Calculated properties

Crystal & Symmetry & System & observed & Method & Remark & E$_{vac}$ − E$_F$ [eV] \\
\hline
Ta2Te3 & C2/m & sheet, 2 layers & - & HSE06+D3(BJ) & - & 4.81 \\
CaMg$_3$Zn(0 1 0) surface & P2$_1$/m, #11 & 4.3 Å film & - & DFT (r2SCAN) & - & 3.12 \\
C40 TiSi2 & P6222 & (0001) surface, 8.7 Å film & TiSi2 (Fddd): work function 3.95 eV & DFT-PBEsol & - & 3.90 \\
Sc$_5$CN$_4$(0 0 1) surface & I4/m, #87 & 6.7 Å film & - & TM & - & 4.07 \\
Hf$_3$GaN(1 1 0) surface & Cmcm, #63 & 12.7 Å film & - & DFT (r2SCAN) & - & 3.53 \\
Ti$_3$B$_4$(0 1 0) surface & Immm, #71 & 8.1 Å film & - & r2SCAN+rVV10 & - & 4.40 \\
Sc$_2$GaSn$_3$ & - & (001) film, about 8 Å thick (on the ordered crystal's own axes) & - & hybrid DFT (HSE06) & - & 4.35 \\
CsRu$_2$As$_2$(1 0 1) surface & I4/mmm, #139 & 3.9 Å film & - & hybrid DFT (HSE06) & - & 4.27 \\
SrCaAuAl & Amm2 & (110) surface, 10.9 Å film & - & DFT-PBEsol & - & 3.17 \\
Mo$_5$Al$_3$(0 0 1) surface & I4/mcm, #140 & 11.1 Å film & - & DFT-PBEsol & - & 4.48 \\
ZrNb2CN2 & P-3m1 & (10-10) surface, 10.9 Å film & - & DFT (LDA) & - & 4.32 \\
RuIrO4 & I41md & (110) surface, 4.5 Å film & - & optPBE-vdW & - & 5.96 \\
FeCo3Ga2 & P4/mmm & (101) surface, 5.4 Å film & - & vdW-DF-cx & - & 3.96 \\
Ga$_6$Sn(1 0 1) surface & P4/nbm, #125 & 4.7 Å film & - & DFT (r2SCAN) & - & 4.36 \\
Co$_3$Zn(10$\bar{1}$0) surface & R$\bar{3}$m, #166 & 5.1 Å film & - & DFT-PBEsol & - & 4.60 \\
Fe2PtNi & R-3m & (10-10) surface, 5.3 Å film & - & DFT-PBEsol & - & 4.79 \\
AuAg$_3$(0 0 1) surface & Cmcm, #63 & 9.4 Å film & - & BLYP & doubtful: the k-mesh, or the interpolation on it, may be too coarse & 4.11 \\
TiNb2Mo & Fm-3m & (110) surface, 6.8 Å film & - & DFT-PBEsol & - & 4.62 \\
Ti2Ni2GeSi & Pmc21 & (010) surface, 7.0 Å film & - & r2SCAN+rVV10 & - & 4.09 \\
Ti$_3$Ru(0 1 0) surface & Cmcm, #63 & 13.3 Å film & - & HSE12s & - & 4.22 \\
Ta2CrS5Se & Cm & sheet, 1 layer & - & rVV10 & doubtful & 5.88 \\
NbIr4Al5 & P4/mmm & (110) surface, 4.2 Å film & - & r2SCAN+SOC & - & 4.81 \\
YbNiAl(10$\bar{1}$0) surface & P$\bar{6}$2m, #189 & 22.8 Å film & - & DFT-PBEsol & - & 2.96 \\
SrIr$_2$SnSb(1 0 0) surface & P4/nmm, #129 & 4.4 Å film & - & HSE12s & - & 3.75 \\